DFT results

RPBE gives Ru self-diffusion along the coincidence interface of Ru(0001) with Al-terminated α-Al2O3(0001) (3:1 coincidence cell, rotation angle 30°, Al2O3 strained by -1.6% and -1.6%) (remark: the same calculation in r2SCAN missed its lab check; an idealized interface; the cell's two interfaces act on each other across the thin layer) a SIA formation energy of Ru of 3.81 eV.